First-principles data

formula  space group  system  functional  remark  cell volume per atom [Å3/atom]
Cu10SnGe  C2/m  at 3 GPa  PBEsol  -  12
NiIn2  I4/mcm  -  SG4  -  18
Nb5Pb  P2/m, no. 10  -  r²SCAN+rVV10+SOC  -  19
PbSc2RuO6  R3, no. 146  -  HSE06  -  13
BaCaF2  C2/m  -  r2SCAN  -  26
Cd3HgS3Se  P3m1, no. 156  -  LDA  -  25
SnHgS2  P3m1, no. 156  -  PET-OMAD-S (machine-learned potential)  doubtful: it relaxed to a cell whose proportions differ from the given one's by over 8%  26
In3GaP4  P-43m  -  PET-MAD-S 1.6 (machine-learned potential)  -  24
Cs3Au2Br  P4/mmm, no. 123  -  r²SCAN+D3(BJ)  -  38
TaAs  P-6m2  -  PET-OMAD-S (machine-learned potential)  -  17
In2GaAlP3As  Cm  -  r2SCAN  -  24
RbScGeBr3Cl3  P1, no. 1  -  r2SCAN  -  34